First-principles data

[rev-vdW-DF2//r²SCAN+rVV10] pristine Ru(0001), tetrakis(dimethylamido)hafnium adsorbed on a full inhibitor layer of benzenethiol (bound by PhSH → C6H5* + S* + ½ H2; 1.9 per nm²), 1.57 nm² supercell (remark: not checked against measurements): molecular adsorption energy (negative if bound) = -0.75 eV